CoNi<sub>2</sub>Te<sub>2</sub> (Ibam, orthorhombic), (110) facet, 10.3 Å slab / HISS / calculated band gap 0.00 eV
Mg<sub>2</sub>Zn<sub>3</sub>S<sub>3</sub>O<sub>2</sub> (P1, triclinic) / r²SCAN / energy of formation -1.57 eV/atom
AgAu<sub>3</sub>Al<sub>4</sub>S<sub>2</sub>Te<sub>6</sub> (P1, triclinic) / vdW-DF-cx / hole mass (harmonic mean over directions) 0.360 m_e
Zr<sub>5</sub>Ru (C2/m, monoclinic), (100) facet, 5.1 Å slab / HSE06 / work function 3.52 eV
ZrAuCu<sub>4</sub> (F-43m, cubic) / r2SCAN-L / density of states within about 0.4 eV of the Fermi level 0.443 states/eV per atom
HfSnSi<sub>2</sub>O<sub>8</sub> (Cmmm, orthorhombic), neutral H<sub>i</sub>, supercell of 48 atoms / PBEsol / largest shift of a host atom 0.242 Å
YPd<sub>2</sub>Au<sub>8</sub>, (100)-oriented slab, ≈7-Å-thick layer with the outermost Au substituted by Ag, indices in the ordered crystal's lattice basis / rev-vdW-DF2 (remark: doubtful) / density of states within about 0.2 eV of the Fermi level 0.420 states/eV per atom
Hg2ZnS3 (Cmc21) / optB88-vdW / calculated smallest direct gap 0.217 eV
Ru<sub>2</sub>RhCo<sub>3</sub> (P3m1, trigonal) / PBEsol / lattice constant a 2.621 Å / lattice constant c 12.19 Å / density 11.03 g/cm³ / mean distance to the nearest neighbour 2.493 Å / shortest distance between two atoms 2.415 Å
anatase titanium dioxide, (101) facet, 14.0 Å slab / r2SCAN+D3(BJ)-ATM / calculated band gap 2.77 eV; vs lab value: bulk TiO2 (anatase, I41/amd): band gap = 3.3 eV (298 K, stated as direct)
LaSc3Al8 (P3m1), neutral Sc vacancy (next to 12 Al, 1 La and 3 Sc), 36-atom cell, from the pure elements / HSE06 (remark: doubtful: it includes the strain energy of another functional's geometry) / defect formation energy 2.77 eV
TiNb<sub>5</sub>Al<sub>2</sub>C<sub>4</sub> (P3m1, trigonal), Sn<sub>Nb</sub> (site 2 of 5), 1 of 20 replaced / PBEsol / density of states within about 0.4 eV of the Fermi level 0.345 states/eV per atom
Ruddlesden-Popper SrGd<sub>2</sub>Al<sub>2</sub>O<sub>7</sub>, neutral V<sub>Sr</sub>, supercell of 48 atoms / r²SCAN / net spin moment of the cell 54 μB / largest spin moment on one atom 6.919 μB
La3Ga3Al (P-1), neutral Al-on-Ga antisite (next to 1 Al and 1 Ga), 28-atom cell / LDA / density of states within about 0.4 eV of the Fermi level 0.737 states/eV per atom
PbGaBO<sub>4</sub> (Pnma, orthorhombic) / MACE-MPA-0 (machine-learned potential) / energy of formation -2.07 eV/atom
Nb<sub>5</sub>Mo<sub>4</sub>Ru (P4/mmm, tetragonal), (110) facet, 9.0 Å slab / PBEsol / calculated band gap 0.00 eV
half-Heusler MgPdSb, (110) facet, 6.6 Å slab / LDA / calculated band gap 0.00 eV
CdZn4Se4Te (R3m) / r2SCAN+SOC / calculated band gap 0.00 eV
Sc<sub>4</sub>Ge<sub>2</sub>O (I4/mmm, tetragonal), (100) facet, 10.3 Å slab / LDA / work function 3.36 eV
Sc3O (P6322), neutral N interstitial, 24-atom cell, O-rich / MACE-MPA-0 (machine-learned potential) / defect formation energy -3.24 eV
Ti<sub>4</sub>FeZn (P4/mmm, tetragonal), neutral V<sub>Fe</sub>, supercell of 24 atoms / PBEsol / density of states within about 0.4 eV of the Fermi level 0.873 states/eV per atom
TaRu<sub>3</sub>Al<sub>2</sub> (P4/mmm, tetragonal), (110) facet, 8.7 Å slab / PBEsol / surface energy 2.67 J/m2
MnAsSeS3 (P-1) / r2SCAN+rVV10 / mean distance from S to its 3 nearest neighbours 2.396 Å
MnTiF<sub>6</sub> (manganese hexafluorotitanate) (Fm-3m, cubic), neutral He<sub>i</sub>, supercell of 32 atoms / PBEsol+DMFT / largest lasting moment of a d shell in the paramagnet 4.898 μB / largest instantaneous moment of a d shell 4.908 μB
Rh<sub>2</sub>NiAl<sub>4</sub> (R-3m, rhombohedral), (0001) facet, 6.7 Å slab / HISS (remark: doubtful: it includes the strain energy of another functional's geometry) / surface energy 1.72 J/m2
Nb<sub>2</sub>VSi<sub>2</sub> (P4/mbm, tetragonal), neutral C<sub>i</sub>, supercell of 30 atoms / r²SCAN / density of states within about 0.4 eV of the Fermi level 0.634 states/eV per atom
KNaAuAsO<sub>4</sub> (I-4, tetragonal) / PBEsol / calculated band gap 0.29 eV
ordered Hf<sub>0.5</sub>Ti<sub>0.5</sub>Te<sub>2</sub> (P-3m1, trigonal), neutral V<sub>Hf</sub>, 36 atoms per supercell, pure elements as reference / r2SCAN+D3(BJ) / defect formation energy 5.07 eV
RbKZnGe (Amm2), neutral Zn vacancy, 32-atom cell, from the pure elements / PET-OMat-S (machine-learned potential) / defect formation energy 1.24 eV
La<sub>3</sub>Au<sub>4</sub>Sn<sub>2</sub> (C2/m, monoclinic), (010) facet, 9.4 Å slab / r²SCAN / surface energy 1.09 J/m2
Sc3In3Sb2Te4 (P-1) / r²SCAN / energy of formation -0.80 eV/atom
Sc<sub>2</sub>Mo<sub>2</sub>C<sub>3</sub> (C2/m, monoclinic) / PET-OMat-S (machine-learned potential) / lowest optical phonon at the zone centre (negative if imaginary) 157.1 cm⁻¹